DFT results

Calculations on Pd2Co3Fe(11-20) in P3m1, no. 156 (d_slab = 3.9 Å) with hybrid DFT (HSE06) yield a net magnetic moment of 1.7 μB per atom.

Calculations on BaSrLa2V2O8 in Amm2 with hybrid DFT (HSE06) yield a net magnetic moment of 0.3 μB per atom.

Calculations on IrFe5(010) in Cmmm, no. 65 (d_slab = 4.3 Å) with DFT (r2SCAN) yield a net magnetic moment of 2.8 μB per atom.

Calculations on FeMnTi2(110) in P4/mmm, no. 123 (d_slab = 4.1 Å) with DFT (PBEsol) yield a net magnetic moment of 0.5 μB per atom.

Calculations on CoSrNa2O4(100) in I-4, no. 82 (d_slab = 5.7 Å) with hybrid DFT (HSE06) yield a net magnetic moment of 0.4 μB per atom.

Calculations on Sn2VBaF8(010) in P-1, no. 2 (d_slab = 11.0 Å) with DFT (r2SCAN) yield a net magnetic moment of 0.2 μB per atom.

With hybrid DFT (HSE06), we obtain for a 2D sheet of Sb2CrS6 in C2/m, no. 12 (number of layers: 1) a net magnetic moment of 0.2 μB per atom.

Calculations on PdCo4Mn(110) in P2/m, no. 10 (d_slab = 4.4 Å) with DFT (PBEsol) yield a net magnetic moment of 1.9 μB per atom.

With rVV10, we obtain for a 2D sheet of VNb3Te8 in R-3m, no. 166 (layer count 2) (remark: not the ground state) a net magnetic moment of 0.2 μB per atom.

Calculations on the (101) surface of EuRu2As2 in I4/mmm (7.7 Å film) with hybrid DFT (HSE06) yield a net magnetic moment of 1.6 μB per atom.

With DFT (r2SCAN), we obtain for AlNiRh2(110) in Fm-3m, no. 225 (d_slab = 6.2 Å) a net magnetic moment of 0.5 μB per atom.

With hybrid DFT (HSE06), we obtain for MoZnF6 in C2/m, no. 12 a net magnetic moment of 0.2 μB per atom.